We ran DFT (r2SCAN) on TiIrAu [C2/m, No. 12] and found that its mean imaginary part of the interband dielectric function from 800 to 2500 nm is 29.